{"compound": "La₂ScAlO₆", "space_group": "P2₁/c, #14", "system": "Sr-for-Sc substitution (Sr(Sc)), 1 in 4", "method": "r2SCAN+D3(BJ)-ATM", "substitution energy [eV]": 6.82}
{"compound": "TiCoGe", "space_group": "P31m, #157", "system": "Pd-for-Ge substitution (Pd(Ge)) (next to 3 Co and 6 Ti), 1 in 9", "method": "HSE06 hybrid DFT", "remark": "doubtful: it includes the strain energy of another functional's geometry", "substitution energy [eV]": 0.52}
{"compound": "hexagonal pentatitanium trisilicide", "system": "Lu-for-Ti substitution (Lu(Ti)) (8-fold site), 1 in 20", "method": "HSE06 hybrid DFT", "substitution energy [eV]": 2.02}
{"compound": "C15 NbCo₂", "space_group": "Fd-3m, #227", "system": "Sb-for-Nb substitution (Sb(Nb)), 1 in 8", "method": "DFT (PBEsol)", "remark": "doubtful: the cells may be in different spin or electronic states, so their differences needn't come from the stated change", "substitution energy [eV]": 0.52}
{"compound": "MgCd₂Zn₃S₆", "space_group": "P3m1, #156", "system": "Cl-for-S substitution (Cl(S)) (site 3 of 6), 1 in 24", "method": "DFT (PBEsol)", "substitution energy [eV]": 0.85}
{"compound": "NbWMoS6", "space_group": "P3m1", "system": "Se substituting for S (site 1 of 6), 1 in 24", "method": "r2SCAN+D3(BJ)", "substitution energy [eV]": 0.58}
{"compound": "W₂Ru₃Ir₃", "space_group": "P-6m2, #187", "system": "Ta-for-W substitution (Ta(W)) (site 1 of 2), 1 in 6", "method": "DFT (PBEsol)", "substitution energy [eV]": -0.67}
{"compound": "NbW3Se7Te", "space_group": "P3m1", "system": "S substituting for Se (site 4 of 7), 1 in 21", "method": "r2SCAN+SOC", "remark": "doubtful: it includes the strain energy of another functional's geometry", "substitution energy [eV]": -0.46}
{"compound": "YMn₂B₂", "space_group": "I4/mmm, #139", "system": "C-for-B substitution (C(B)), 1 in 10", "method": "DFT (PBEsol)", "substitution energy [eV]": 0.12}
{"compound": "CaRu₂P₂", "space_group": "I4/mmm, #139", "system": "Sr-for-Ca substitution (Sr(Ca)), 1 in 5", "method": "r2SCAN meta-GGA", "substitution energy [eV]": 0.20}
{"compound": "PtSbSe", "space_group": "P3m1, #156", "system": "Ge-for-Sb substitution (Ge(Sb)), 1 in 9", "method": "DFT (PBEsol)", "substitution energy [eV]": 0.51}
{"compound": "MgCdZnSe₃", "space_group": "P3m1, #156", "system": "P-for-Se substitution (P(Se)) (next to 1 Cd and 3 Mg), 1 in 12", "method": "PBEsol+D3(BJ)", "remark": "doubtful: it includes the strain energy of another functional's geometry", "substitution energy [eV]": 2.63}
{"compound": "Cd2Zn3SSe4", "space_group": "R3m", "system": "Mg substituting for Cd (next to 3 S and 1 Se), 1 in 8", "method": "r2SCAN meta-GGA", "substitution energy [eV]": -1.60}
{"compound": "Ir₂RhGa₄", "space_group": "I4/mmm, #139", "system": "Ru-for-Rh substitution (Ru(Rh)), 1 in 4", "method": "HSE06 hybrid DFT", "remark": "doubtful: it includes the strain energy of another functional's geometry", "substitution energy [eV]": 0.52}
{"compound": "Y₃Pd₄Ga₄", "space_group": "C2/m, #12", "system": "Sn-for-Ga substitution (Sn(Ga)), 1 in 12", "method": "HSE06 hybrid DFT", "remark": "doubtful: it includes the strain energy of another functional's geometry", "substitution energy [eV]": 0.21}
{"compound": "Pb4SSeTe2", "space_group": "R-3m", "system": "P substituting for Se, 1 in 4", "method": "DFT (PBEsol)", "substitution energy [eV]": 1.65}
{"compound": "InGa₃As₄", "space_group": "P3m1, #156", "system": "Pb-for-In substitution (Pb(In)), 1 in 4", "method": "BEEF-vdW", "remark": "doubtful: it includes the strain energy of another functional's geometry", "substitution energy [eV]": 1.13}
{"compound": "Ti₂In₅", "space_group": "P4/mbm, #127", "system": "Ag-for-In substitution (Ag(In)) (site 1 of 2), 1 in 20", "method": "PET-OMat-S (machine-learned potential)", "substitution energy [eV]": 0.26}
{"compound": "GaAl₂N₃", "space_group": "C2/m, #12", "system": "C-for-N substitution (C(N)) (site 1 of 4), 1 in 18", "method": "HSE06 hybrid DFT", "substitution energy [eV]": 4.63}
{"compound": "CoSi", "space_group": "P21/c", "system": "Ir substituting for Co, 1 in 16", "method": "r2SCAN meta-GGA", "substitution energy [eV]": -0.06}
{"compound": "CsNa2Bi", "space_group": "P-3m1", "system": "Te substituting for Bi, 1 in 8", "method": "HSE06 hybrid DFT", "remark": "doubtful: it includes the strain energy of another functional's geometry", "substitution energy [eV]": -1.40}
{"compound": "Sn₄Ge₃Si₃", "space_group": "Cm, #8", "system": "Pb-for-Ge substitution (Pb(Ge)) (site 1 of 3), 1 in 9", "method": "PET-OMAD-S (machine-learned potential)", "substitution energy [eV]": 0.40}
{"compound": "tetragonal silver indium sulfide", "system": "Se-for-In substitution (Se(In)), 1 in 8", "method": "vdW-DF-cx", "remark": "doubtful: it includes the strain energy of another functional's geometry", "substitution energy [eV]": 3.19}
{"compound": "chalcopyrite ZnSiAs2", "space_group": "I-42d", "system": "Cd substituting for Zn, 1 in 8", "method": "HSE06 hybrid DFT", "remark": "doubtful: it includes the strain energy of another functional's geometry", "substitution energy [eV]": 0.49}